DFT results

Within r2SCAN on r2SCAN+rVV10 geometries, a surface Ir atom (bonded to 9 Ir, and to C of the adsorbate; 0.1 Å above the adsorbate-free surface's top heavy atom) beside intact adsorbed (1,3-cyclohexadiene)(methylcyclopentadienyl)iridium on clean Ir(111) (areal coverage of 0.98 per square nanometer) (remark: partly dissociated, with a bond stretched by over 18%) is found to have a ground-state Bader charge of Ir of 0.08 e and a final-state Bader charge of Ir, including the core-hole charge of -0.10 e.